Computed values

* ZnSnBiSb (#9): GGA-PBEsol formation energy per atom 0.04 eV per atom